DFT results

Formula  System  Functional  Remark  Result
CaF2-type CoSi2  silver on the cobalt site (AgCo)  GGA-PBEsol  not checked against measurements  one third of the trace of the isotropic elastic dipole tensor, Tr(P)/3 (positive if the defect expands the lattice) 13.8 eV
LaF3(0001) surface  reaction La* + 3 F* + 3 Hhfac(g) → La vacancy + La(hfac)3(g) + 3 HF(g) at a top La atom (originally bonded to 9 F), lateral cell area of 1.33 nm²  ωB97M-V//r²SCAN+rVV10  r2SCAN+rVV10 missed its lab check on which materials etch  overall ΔE per removed atom 5.05 eV